## Be5CN2(0001) (R-3m)
DFT (r2SCAN) results
ionization potential: 3.74 eV

## Rb2HgO2 (I4/mmm)
the RPA on formation and cohesion (on r²SCAN's orbitals) results
compound formation energy from RPA total energies: -1.19 eV atom⁻¹

## MnFeAs (P-62m), (11-21) surface
DFT (r2SCAN) results
surface energy γ: 0.90 J m-2

## Cs2Rb2HgS2 (R-3m)
r²SCAN+rVV10 results
magnetic moment: 0.00 μB per atom

## PdScTe3 (P-31c)
r²SCAN+rVV10 results
mean atomic volume: 27.4 Å³/atom

## AgSbTeS (C2/m)
vdW-DF3-opt2 results
volumetric mass density: 5.89 g/cc

## ZnBe5N4 (P3m1)
DFT (r2SCAN) results
elastic shear modulus: 142 GPa
Young modulus: 347 GPa

## FeN (P63mc)
DFT (r2SCAN) results
volumetric mass density: 5.24 g/cc
energy of cohesion: 4.85 eV atom⁻¹